## Ti4SnBiN2 (P-6m2), (11-20) surface, 4.8 Å film
r2SCAN results
density of states within about 0.2 eV of the Fermi level: 0.620 states/eV per atom

## CuZnTe2 (P3m1), (11-20) surface, 8.3 Å film
PBEsol+D3(BJ) results
density of states within about 0.2 eV of the Fermi level: 0.508 states/eV per atom

## NbS2 (P-6m2), nanosheet, 4L
vdW-DF-C09 results
density of states within about 0.2 eV of the Fermi level: 0.895 states/eV per atom

## TaNbMoP3 (010) (Amm2), 8.1-Å-thick slab
r2SCAN results
remark: doubtful: the cells may differ in a second way, such as a distortion that only some of them made, so their differences needn't come from the stated change
density of states within about 0.2 eV of the Fermi level: 0.613 states/eV per atom

## Zr4VCN4 (110) (I4mm), 4.5-Å-thick slab
r²SCAN+rVV10 results
density of states within about 0.2 eV of the Fermi level: 0.464 states/eV per atom
spin polarisation near the Fermi level: 7.09 %
largest spin moment on one atom: 1.690 μB

## gamma-Ni (110), 7.3-Å-thick slab
PBEsol results
density of states within about 0.2 eV of the Fermi level: 1.784 states/eV per atom
spin polarisation near the Fermi level: -83.25 %
largest spin moment on one atom: 0.747 μB

## HfVGe (P4/nmm)
r²SCAN+SOC results
density of states within about 0.2 eV of the Fermi level: 0.398 states/eV per atom

## ZnGa4Al5 (110) (P2/m), 8.1-Å-thick slab
r2SCAN results
remark: doubtful
density of states within about 0.2 eV of the Fermi level: 0.378 states/eV per atom

## FeB2 (P63/mmc)
r2SCAN results
density of states within about 0.2 eV of the Fermi level: 0.422 states/eV per atom

## Ti5Pd (100) (Cmmm), 8.7-Å-thick slab
vdW-DF-cx results
density of states within about 0.2 eV of the Fermi level: 1.582 states/eV per atom

## Ta2NbWRu2 (100) (Cmmm), 8.9-Å-thick slab
HSE06 results
density of states within about 0.2 eV of the Fermi level: 0.581 states/eV per atom

## NbPt6Ni2 (100) (C2/m), 11.0-Å-thick slab
WC results
density of states within about 0.2 eV of the Fermi level: 0.944 states/eV per atom

## V11Cr (010) (Cmmm), 18.8-Å-thick slab
PBEsol results
density of states within about 0.2 eV of the Fermi level: 1.577 states/eV per atom

## BaPt2AsSb (010) (P21/m), 4.6-Å-thick slab
HSE06 results
remark: doubtful
density of states within about 0.2 eV of the Fermi level: 0.350 states/eV per atom

## Ni2GaSi (P4/mmm), (110) surface, 5.9 Å film
MS-PBEl results
density of states within about 0.2 eV of the Fermi level: 0.435 states/eV per atom

## AlB2-type ScB2 (10-11), 4.3-Å-thick slab
HSE06 results
density of states within about 0.2 eV of the Fermi level: 0.336 states/eV per atom

## Y2AuAg3 (P4mm)
HSE06 results
density of states within about 0.2 eV of the Fermi level: 0.328 states/eV per atom

## HfPt2Au (110) (P4/mmm), 4.9-Å-thick slab
r²SCAN+SOC results
remark: doubtful
density of states within about 0.2 eV of the Fermi level: 0.376 states/eV per atom

## Ti6AuGa5 (Immm), (001) surface, 11.8 Å film
PBEsol results
density of states within about 0.2 eV of the Fermi level: 0.939 states/eV per atom

## Hf2Al (100) (I4/mcm), 13.5-Å-thick slab
HSE06 results
density of states within about 0.2 eV of the Fermi level: 0.594 states/eV per atom

## ZrMoN (101) (P4/nmm), 11.8-Å-thick slab
HSE06 results
density of states within about 0.2 eV of the Fermi level: 0.434 states/eV per atom

## Ni3Cu (100) (Imm2), 6.1-Å-thick slab
r2SCAN results
density of states within about 0.2 eV of the Fermi level: 0.982 states/eV per atom
spin polarisation near the Fermi level: -74.97 %
largest spin moment on one atom: 0.845 μB

## WSi2C3 (100) (I-4m2), 4.7-Å-thick slab
PBEsol results
density of states within about 0.2 eV of the Fermi level: 0.177 states/eV per atom

## CaMgLaAg (110) (P4mm), 8.0-Å-thick slab
HSE06 results
density of states within about 0.2 eV of the Fermi level: 0.667 states/eV per atom